First-principles data

1. SnPtS2Se2 [Pm], In substituting for Sn, 1 in 4: PET-MAD-S 1.6 (machine-learned potential) (remark: doubtful: it includes the strain energy of another functional's geometry) substitution energy 0.19 eV
2. orthorhombic Ti-Ta-Al compound TiTaAl₂ [Pmmm, no. 47], (110) slab, 6.9 Å thin film: PBEsol work function 4.52 eV
3. tetragonal K₂MnF₄ (potassium manganese fluoride) [I4/mmm, no. 139], (001) slab, 6.6 Å thin film: LDA electron affinity 1.35 eV
4. tetragonal LaScTaNbO₈ [I-4, no. 82]: r²SCAN formation energy -3.42 eV/atom
5. wolframite-type MnMoO4 [P2/c], (001) surface, 5.0 Å film: LDA+U (remark: not the ground state) largest spin moment on one atom 4.526 μB
6. KBrF6 [R-3]: PBEsol calculated band gap 3.89 eV
7. ScAlSb2 [R3m], Mg substituting for Sc, 1 in 7: HSE06 (remark: doubtful) net spin moment of the cell 1 μB
8. cubic Ag-Co-Sn compound Ag₂CoSn [F-43m, no. 216], (110) slab, 4.5 Å thin film: PBEsol density of states within about 0.2 eV of the Fermi level 1.080 states/eV per atom, spin polarisation near the Fermi level -45.25 %, largest spin moment on one atom 1.091 μB